Computed values

| Formula | Space group | Case | Functional | Remark | Result |
|---|---|---|---|---|---|
| gas-phase ligand exchange MoCp2Cl2 + SiH3N(CH3)2 → Mo(N(CH3)2)Cp2Cl + SiH3Cl | - | - | ωB97M-V//ωB97X-D3(BJ) | not checked against measurements; part of the path wasn't followed, so the barrier may be higher | transition-state enthalpy at 298 K (relative to the separated reactants, singlet path, step 1 of 2) 135.6 kJ/mol |
| clean TiN(100) after replacing N with 2 O at 11.2 nm⁻² | - | recoil ejection of O from the surface, T = 0 K, cell area A = 0.71 nm², outward recoil ⊥ surface, O bound to 2 substrate Ti atoms, height −0.08 Å relative to the topmost atom | PBEsol on r2SCAN geometries | not checked against measurements | frozen-atom removal energy (to take neutral O far away with every atom frozen) 9.61 eV |
| wurtzite GaN | P63mc | In on Ga's site next to Li on Ga's site, charge -2, atom: Li with 4 N at 2.00 to 2.04 Å, part of the defect | r2SCAN | - | Bader charge of Li (ground state) 0.83 e |
| palladium silicide | P-62m, hexagonal | Al interstitial | RPBE on r2SCAN geometries | not checked against measurements | solution energy (against bulk Al) -0.74 eV |
| shorted metal-ferroelectric-metal structure of Pca2_1 Hf0.5Zr0.5O2(001) with W(110) as top and bottom electrodes | - | 8 cation planes thick, ordered alloy, bcc W strained to fit the film, abrupt single-domain model, polarization counted from cubic fluorite, with Hf in place of all the outermost cations at its top interface, polarized toward the top interface, planes counted from the interface that the polarization points away from | r2SCAN+rVV10 | not checked against measurements | mean cation Bader charge in cation plane 7 2.66 e; mean cation Bader charge in cation plane 8 2.29 e |
| the gas-phase abstraction TaF5 + GeH3 → TaF4 + GeH3F | - | - | ωB97X-D3(BJ) | - | Ta-F distance (reacting bond in the first reactant) 1.85 Å; Ta-F Mayer bond order (reacting bond in the first reactant) 1.07; Hirshfeld charge on the Ta in the first reactant 1.04 e |
| gas-phase protonolysis TS for Co(CH2CHCH2)(CO)3 + (CH3)2NNH2 → Co(CH3N(CH3)NH)(CO)3 + CH3CHCH2 | - | singlet reaction channel | ωB97X-D3(BJ) | - | H-C distance (forming bond) 1.36 Å; H-C Mayer bond order (forming bond) 0.61 |
| homogeneous gas-phase protolytic reaction between SiH2I2 and HN(CH3)2 producing SiHI2N(CH3)2 and H2 | - | - | ωB97X-D3(BJ) | - | Si-H distance (reacting bond in the first reactant) 1.48 Å; Si-H Mayer bond order (reacting bond in the first reactant) 0.94; Hirshfeld charge on the Si in the first reactant 0.24 e; H-N distance (reacting bond in the second reactant) 1.01 Å; H-N Mayer bond order (reacting bond in the second reactant) 0.98 |
| hafnon (hafnium silicate) | - | Ti–vacancy complex (Ti_{Hf}–V_{Hf}), charge -1, spin 1/2, about C1 symmetry, nucleus: Si with 4 O at 1.58 to 1.66 Å, 3.21 Å from the atom with the most spin | HSE06 | this charge is never the stable one; the isotropic part lacks core polarization | isotropic ²⁹Si hyperfine coupling a 1.14 MHz; axial ²⁹Si hyperfine coupling b (A∥ = a + 2b) -0.37 MHz |
| solid Mg(thf)(C5H5)2 | - | molecular crystal, space group C2/c, Z = 2 in the primitive cell | rev-vdW-DF2 | this method missed its lab check on differences between like compounds; this functional's sublimation energies depend on the pseudopotentials | static sublimation energy (no vibrations) 135.5 kJ/mol; sublimation enthalpy at 298 K 128.5 kJ/mol; energy to separate the crystal into unrelaxed molecules 140.7 kJ/mol; energy change of a free molecule on relaxing from its shape in the crystal -5.2 kJ/mol |
| tetragonal strontium titanate | I4/mcm, tetragonal | Cr on the Ti site, charge +1, spin 1/2, about C1 symmetry, nucleus: O with 1 Ti at 1.83 Å, 1 Cr at 2.11 Å and 3 Sr at 2.67 to 2.78 Å, 2.11 Å from the atom with the most spin | HSE06 | some of the distortion may be the host's own | principal ¹⁷O hyperfine value (smallest in size) -0.10 MHz; principal ¹⁷O hyperfine value (middle in size) 0.66 MHz; principal ¹⁷O hyperfine value (largest in size) -4.96 MHz; core-polarization part of the isotropic ¹⁷O hyperfine coupling 0.46 MHz |
| cadmium telluride | - | P–vacancy complex (P_{Te}–V_{Te}), charge +1, Cs symmetry, local vibrational mode: the 4th highest of 4 found about its light atoms, mostly of atoms other than the defect's P | r2SCAN | may lie within the host's longitudinal optical band | harmonic wavenumber 163 cm-1 |
| hafnium diboride | P6/mmm, hexagonal | Ir on the Hf site | PBEsol on r2SCAN geometries | not checked against measurements; may not be converged with the cell's size | solution energy (against bulk Ir and bulk Hf) 5.63 eV |
| polar o-Hf0.5Zr0.5O2 with 6.25% of the cations replaced by Tm and 1.56% of the O sites left vacant as compensation | - | zero pressure, single Hf15Zr15Tm2O63 SQS realization, uniform (no nucleation or domain walls) switching through the tetragonal phase | LDA | not checked against measurements | switching barrier 39.2 meV per formula unit; energy of the reversed state relative to the start, with the dopants left in place 11.8 meV per formula unit; spontaneous polarization (half the charge switched along c) 51.6 μC/cm² |
| uncovered (0001) face of ruthenium | - | band of the umbrella of CH3 bonded to three Ru (one mode per cell) at the reacting site after the step GaMe3 → GaMe2* + Me*, cell area 1.0 nm² | rev-vdW-DF2 | such values missed their lab check in r2SCAN+rVV10; the product may have lower forms | harmonic wavenumber 1158 cm-1 |
| a-InZnO (In:Zn = 5:1) | - | In atom (bonded to 5 O at 2.04 to 2.29 Å), no defects, quench #7 | LAK on r2SCAN geometries | such values missed their lab check, which had only other elements; a learned potential made the glass | quadrupole coupling C_Q of ¹¹⁵In 215 MHz |